Calculated properties

cuprite (Cu2O), substitutional Na impurity at the Cu site next to an interstitial H atom, lowest-energy configuration for each charge state
functional: DFT-HSE06
remark: the supercell may bias an open shell's anisotropy; not checked against measurements
algebraically smallest eigenvalue of Pij, the elastic dipole tensor, in the 0 charge state (positive if the crystal expands): 5.3 eV
median of the three elastic dipole tensor eigenvalues for the defect with charge 0 (positive when the crystal tends to expand): 6.7 eV
maximum eigenvalue of the elastic dipole tensor Pij for q = 0 (positive = expansive): 8.8 eV

MgO, substitutional Sn impurity at the Mg site, charge +1, spin 1/2, about Oh symmetry, nucleus: O with 5 Mg at 2.07 to 2.16 Å and 1 Sn at 2.18 Å, 2.18 Å from the atom with the most spin, mean of 6 alike
functional: DFT-HSE06
remark: this charge is never the stable one
p-orbital spin population in the atom's PAW sphere: 0.067 electrons

interstitial F in amorphous Ga-Zn oxide (Ga:Zn = 1:1), mean over sites
functional: DFT-r2SCAN
remark: a learned potential made the glass; not checked against measurements; a lower hop is often missed; one hop doesn't show how mobile it is
minimum single-hop activation energy for F migration, q = -1: 1.02 eV

wurtzite GaN with Ca on 25% of the cation sites and Nb on 12.5% of the cation sites, stress-free, one quasi-random Ga30Ca12Nb6N48 cell, single domain
functional: DFT-PBEsol
remark: the same calculation in r2SCAN+rVV10 missed its lab check; functionals disagree widely
piezoelectric strain constant d33: 7.7 pm/V
film piezoelectric modulus d33,f under substrate clamping, along c: 2.82 pm/V

free-standing β-Ga2O3 (001) slab (C2/m phase) with 6 cation layers, 2 oxygen replaced by NH on each side per 37 Å² cell, 2×1 in-plane supercell, Miller indices from a 12.2×3.0×5.8 Å cell
functional: r2SCAN+rVV10
remark: not checked against measurements
cation layer 1–2 spacing change vs. bulk (layer 1 at surface, avg. of both sides): 0.9 %
cation layer 2–3 spacing change vs. bulk (layer 1 at surface, avg. of both sides): -0.6 %
cation layer 3–4 spacing change vs. bulk (layer 1 at surface, avg. of both sides): -0.3 %

SiH3Cl surface species on the silicon termination of C54-TiSi2(111) with N(CH3)2 preadsorbed at an areal density of 3.7 nm⁻², A = 1.36 nm²
functional: rev-vdW-DF2
remark: this method missed its lab check on clean surfaces; an adsorbed state may be short-lived; it may split as it lands; a pose with a barely broken bond is lower
change in E_ads with respect to the pristine surface (positive = less strongly bound): -0.02 eV

GaN, substitutional Mn impurity at the Ga site next to interstitial N, charge 0, spin 5/2, about C1 symmetry, nucleus: Ga with 4 N at 1.85 to 1.92 Å, 3.62 Å from the atom with the most spin
functional: DD-PBE0 on HSE06 geometries
remark: a state with opposed spins is lower; not HSE06's ground state
⁶⁹Ga quadrupolar coupling constant CQ: 24.2 MHz
∫(ρ↑ − ρ↓) dV over the atom's Voronoi cell: -0.011 electrons

an N vacancy near the interface of HfO2 on GaN(0001), 3.5 Å into the GaN from interface 2, the N face, (000-1), of GaN against HfO2, at a site bonded to 4 Ga
functional: DFT-r2SCAN
remark: one site in one model; shallow levels aren't counted
thermodynamically stable charge state for EF at the GaN valence band maximum: 3 e
stable charge state for the Fermi level at the GaN conduction band minimum: 1 e

the aqueous cleavage of the W-O bond of WO2(OH)-OWO2OH (a cluster model of WO3) by HF, 2 further explicit waters, etchant at 1 mol/L, a path on which the metal first binds the new group
functional: PBE0-D3(BJ)/SMD//B3LYP-D4
remark: this method missed its lab check; the change with temperature is unreliable; a lower path may exist; rough, as its top isn't a saddle; the metal has fewer neighbors than in many solids, so may react far more easily than its film; the metal may hold too few waters; ωB97M-V's barriers on metals are below measured ones; forms with a further bridge, which can be much lower, were left out
log₁₀(k_TST/s⁻¹) per bond (80 °C, [etchant] = 1 M): 5.5

amorphous In-Ga-Zn oxide (In:Ga:Zn = 2:3:1), metal with a share of the trapped electrons at an O vacancy (charge 0)
functional: DFT-r2SCAN
remark: such values missed their lab check, which had only other elements; a learned potential made the glass; some sites may ionize in a larger cell; some sites include a lasting rearrangement of the glass
mean magnitude of the ¹¹⁵In quadrupolar coupling constant C_Q over 26 sites where that atom is In: 247 MHz
minimum magnitude of the ¹¹⁵In quadrupolar coupling constant C_Q over 26 In sites: 92 MHz
¹¹⁵In C_Q magnitude (max. of 26 In sites): 422 MHz
1σ width of the distribution of indium-115 quadrupolar coupling (C_Q) magnitudes over 26 In sites: 82 MHz
average absolute ¹¹⁵In quadrupole coupling constant C_Q for the 8 sites where In is bonded to 3 O: 296 MHz
average absolute ¹¹⁵In quadrupole coupling constant C_Q for the 13 sites where In is bonded to 4 O: 232 MHz

gaseous Ag(Me-amd), name: (N,N'-dimethylacetamidinato)silver
functional: G0W0@ωB97X-D3(BJ)//ωB97X-D3(BJ)
remark: not checked against measurements
binding energy of occupied level 19 counted down from the HOMO, degenerate levels counted once: 25.7 eV
binding energy of occupied level 20 counted down from the HOMO, degenerate levels counted once: 28.0 eV

gaseous BrF5, name: bromine pentafluoride
functional: binary-encounter-Bethe (BEB) theory on G0W0 levels//ωB97X-D3(BJ)
remark: not checked against measurements
E(σ_max) for electron-impact ionization: 115 eV

4H-SiC, substitutional Pt impurity at the Si site, 4H polytype, charge -1, spin 3/2, on the hexagonal site of Si, about C3v symmetry, nucleus: Si with 4 C at 1.87 to 1.89 Å, 6.19 Å from the atom with the most spin, mean of 3 alike
functional: DFT-HSE06
∫(ρ↑ − ρ↓) dV over the atom's Voronoi cell: 0.004 electrons
p-orbital spin population in the atom's PAW sphere: 0.001 electrons

the gas-phase oxidative addition Ni(CO)3 + HBr → NiHBr(CO)3
functional: ωB97X-D3(BJ)
Hirshfeld charge at the Ni center of the product: -0.01 e

TaN in No. 187, sulfur trapped by the tantalum vacancy, S coordinated by 2 N, vacancy formation energy included, S referenced to S2 gas and removed Ta to elemental Ta
functional: PBEsol on rescaled r2SCAN geometries
remark: not checked against measurements
heat of solution without zero-point correction: 5.08 eV
impurity solution energy after r2SCAN zero-point correction: 5.10 eV

SiO2 (amorphous, surface OH: 4.1 nm⁻²), band of the Si-O stretch of OH bonded to Si (mixed with the motion of the slab's own bonds; the 2nd highest in wavenumber of 3 such; 2 modes per cell) at the reacting site after the step O-H* + HfCl4 → O-HfCl3* + HCl, simulation cell of 1.5 nm²
functional: DFT-PBEsol
remark: such values missed their lab check in r2SCAN+rVV10; one small patch, and a learned potential made the glass; the product may have lower forms
harmonic freq. (intensity-weighted avg.): 958 cm^-1